Calculated properties

NbAlPb₂O₆ [#225] by r²SCAN -> elastic stiffness constant C44 116.4 GPa, ν_VRH 0.277, aggregate compressional wave velocity V_P 6.098 km s⁻¹, aggregate shear-wave velocity V_S 3.389 km s⁻¹, elastic Debye temperature θ_D 489.8 K
Al₂Co₄VCr [#166] by PET-OMat-S (machine-learned potential) -> elastic stiffness constant C44 96.35 GPa, ν_VRH 0.269, aggregate compressional wave velocity V_P 6.936 km s⁻¹, aggregate shear-wave velocity V_S 3.899 km s⁻¹, elastic Debye temperature θ_D 568.3 K
MgNa₂GeS₄ [#121] by PET-MAD-S 1.6 (machine-learned potential) -> elastic stiffness constant C44 9.49 GPa, ν_VRH 0.307, aggregate compressional wave velocity V_P 4.434 km s⁻¹, aggregate shear-wave velocity V_S 2.341 km s⁻¹, elastic Debye temperature θ_D 284.2 K
Cu₅Ag [#164] by EAM (force field) -> elastic stiffness constant C44 24.89 GPa, ν_VRH 0.399, aggregate compressional wave velocity V_P 4.067 km s⁻¹, aggregate shear-wave velocity V_S 1.666 km s⁻¹, elastic Debye temperature θ_D 238.7 K
TlAlAu₂Ti₂ [#115] by PET-OMat-S (machine-learned potential) -> elastic stiffness constant C44 55.01 GPa, ν_VRH 0.312, aggregate compressional wave velocity V_P 4.062 km s⁻¹, aggregate shear-wave velocity V_S 2.122 km s⁻¹, elastic Debye temperature θ_D 258.9 K
AgPd₂ [#139] by EAM (force field) -> elastic stiffness constant C44 56.60 GPa, ν_VRH 0.377, aggregate compressional wave velocity V_P 4.248 km s⁻¹, aggregate shear-wave velocity V_S 1.887 km s⁻¹, elastic Debye temperature θ_D 254.7 K
Bi₂RuZr₃Hf₃ [#189] by SevenNet-l3i5 (machine-learned potential) -> elastic stiffness constant C44 35.78 GPa, ν_VRH 0.409, aggregate compressional wave velocity V_P 3.516 km s⁻¹, aggregate shear-wave velocity V_S 1.380 km s⁻¹, elastic Debye temperature θ_D 164.9 K
YbVO4 [I41/amd] by PET-OMat-S (machine-learned potential) -> elastic stiffness constant C44 42.01 GPa, ν_VRH 0.336, aggregate compressional wave velocity V_P 5.791 km s⁻¹, aggregate shear-wave velocity V_S 2.881 km s⁻¹, elastic Debye temperature θ_D 407.4 K
CuFe₂Ta₃ [#123] by MACE-MPA-0 (machine-learned potential) -> elastic stiffness constant C44 64.38 GPa, ν_VRH 0.403, aggregate compressional wave velocity V_P 4.007 km s⁻¹, aggregate shear-wave velocity V_S 1.614 km s⁻¹, elastic Debye temperature θ_D 222.9 K
Au₄Hf [#87] by PET-OMAD-S (machine-learned potential) -> elastic stiffness constant C44 65.32 GPa, ν_VRH 0.380, aggregate compressional wave velocity V_P 3.423 km s⁻¹, aggregate shear-wave velocity V_S 1.506 km s⁻¹, elastic Debye temperature θ_D 195.6 K
Pb₃CdSe₂Te₂ [#160] by PET-MAD-S 1.6 (machine-learned potential) -> elastic stiffness constant C44 21.94 GPa, ν_VRH 0.333, aggregate compressional wave velocity V_P 2.892 km s⁻¹, aggregate shear-wave velocity V_S 1.447 km s⁻¹, elastic Debye temperature θ_D 154.7 K
Sr₂SI₂ [#164] by PET-OMat-S+D3(BJ) (machine-learned potential) -> elastic stiffness constant C44 7.72 GPa, ν_VRH 0.273